DFT results

Calculations on NaLi11Ag6BiSb5 (Pmm2, orthorhombic) with DFT-r2SCAN yield a magnetic moment of 0.00 μ_B/atom.
Calculations on MgIn2GeP4 (I-42m, tetragonal) with DFT-HSE06 yield a calculated band gap E_g of 2.07 eV.
With r2SCAN+U, we obtain for WMoO6 (P-1, triclinic) a formation energy per atom of -2.04 eV atom⁻¹.
With r2SCAN+D4, we obtain for Se2O5 (P21/c) a K_0 of 21 GPa.
Calculations on potassium pentavanadate (K3V5O14) (P-1, triclinic) (temperature: 300) with r2SCAN+rVV10 yield a lattice thermal conductivity along the c axis at 300 K (BTE, r2SCAN) of 0.61 W/mK.
With strained cells' levels (r2SCAN, without spin-orbit coupling), we obtain for Ag2CdTiTe4 (I-42m, tetragonal) (temperature: 300, bands: hse06, carriers: holes, doping: 19) a hole deformation potential of 1.6 eV.
Calculations on Ca2PtInGaAs3 (P-3m1, trigonal) with r2SCAN+rVV10 yield a V/N of 23.6 Å³ per atom.
Calculations on the ScAlN2(120) surface (Pna21, orthorhombic) with DFT-r2SCAN yield a surface energy σ of 1.91 J m-2.